| crystal | symmetry | case | functional | remark | surface energy per unit area [J/m2] |
|---|---|---|---|---|---|
| AlPt2CaSi | P4/nmm, tetragonal | (100) slab, 16.5 Å slab | HSE12 | doubtful: it includes the strain energy of another functional's geometry | 1.11 |
| AgScTe2 | P-421m, tetragonal | (100) slab, 13.4 Å slab | HSE06 | - | 0.36 |
| Zn2Hg2S3Se | Cm, monoclinic | (010) slab, 10.0 Å slab | Stillinger-Weber (force field) | - | 0.83 |
| VGe2 | P6222 | (11-20) surface, 4.0 Å film | LDA | doubtful: it includes the strain energy of another functional's geometry | 1.44 |